Simulation summary

r2SCAN gives TaNiIrAl (F-43m, no. 216) a volume-normalized absorption cross section of a small nanosphere in water (400–700 nm) of 9.9 μm²/μm³ and a volume-normalized absorption cross section of a small nanosphere in water (700–1350 nm) of 3.0 μm²/μm³. r2SCAN gives MgPt2Cu (P4/mmm, no. 123) a volume-normalized absorption cross section of a small nanosphere in water (400–700 nm) of 17 μm²/μm³ and a volume-normalized absorption cross section of a small nanosphere in water (700–1350 nm) of 5.3 μm²/μm³. r2SCAN+U+rVV10 predicts that Rb2NiBr6 (Fm-3m, no. 225) has a volume-normalized absorption cross section of a small nanosphere in water (400–700 nm) of 13 μm²/μm³ and a volume-normalized absorption cross section of a small nanosphere in water (700–1350 nm) of 21 μm²/μm³. r2SCAN predicts that Ni5Pd3 (P4/mmm, no. 123) has a volume-normalized absorption cross section of a small nanosphere in water (400–700 nm) of 15 μm²/μm³ and a volume-normalized absorption cross section of a small nanosphere in water (700–1350 nm) of 2.9 μm²/μm³. r2SCAN gives HfNi2P2 (P-3m1, no. 164) a volume-normalized absorption cross section of a small nanosphere in water (400–700 nm) of 15 μm²/μm³ and a volume-normalized absorption cross section of a small nanosphere in water (700–1350 nm) of 9.1 μm²/μm³. r2SCAN predicts that LuScNi4 (F-43m, no. 216) has a volume-normalized absorption cross section of a small nanosphere in water (400–700 nm) of 16 μm²/μm³ and a volume-normalized absorption cross section of a small nanosphere in water (700–1350 nm) of 3.8 μm²/μm³. r2SCAN predicts that V2MoCr (P4/mmm, no. 123) has a volume-normalized absorption cross section of a small nanosphere in water (400–700 nm) of 8.4 μm²/μm³ and a volume-normalized absorption cross section of a small nanosphere in water (700–1350 nm) of 3.8 μm²/μm³. r2SCAN gives Mg2IrIn (P6_3/mmc, no. 194) a volume-normalized absorption cross section of a small nanosphere in water (400–700 nm) of 24 μm²/μm³ and a volume-normalized absorption cross section of a small nanosphere in water (700–1350 nm) of 8.2 μm²/μm³.